DFT results

amorphous In-Zn mixed oxide with a molar In-to-Zn ratio of 2:1, In atom (bonded to 5 O; 3.52 Å from the defect) at an O vacancy (charge +2; the missing O was bonded to 2 In and 2 Zn; nearest metals Zn at 2.1 Å, In at 2.4 Å, Zn at 2.5 Å, In at 2.7 Å and In at 3.2 Å) by r2SCAN (remark: such values missed their lab check, which had only other elements; a learned potential made the glass) => quadrupole coupling C_Q of ¹¹⁵In 203 MHz, field-gradient asymmetry η 0.85
amorphous indium gallium zinc oxide with an atomic ratio of In:Ga:Zn = 3:2:1, In atom (bonded to 6 O; 3.94 Å from the defect) at an O vacancy (charge +2; the missing O was bonded to 1 In and 2 Ga; nearest metals In at 2.2 Å, Ga at 2.4 Å, Ga at 3.2 Å, In at 3.7 Å and Ga at 3.8 Å) by HSE06 on r2SCAN geometries (remark: such values missed their lab check, which had only other elements; a learned potential made the glass) => quadrupole coupling C_Q of ¹¹⁵In -155 MHz